{"compound": "ML MoS₂", "system": "one impact of a neutral 25 eV N atom, incident along the normal, on a line that passes 1.44 Å from S at the top and 1.89 Å from S at the top, slab at 0 K", "method": "PBEsol molecular dynamics", "remark": "not checked against measurements; one trajectory, not a mean", "peak slab-atom recoil energy [eV]": 1.57}